{"formula": "gaseous ZrH(vinyl)3", "case": "name: hydridotrivinylzirconium", "xc": "ωB97M-V//ωB97X-D3(BJ)", "change in cation energy upon geometry optimization from the neutral structure (cation rearranges) [eV]": -3.40}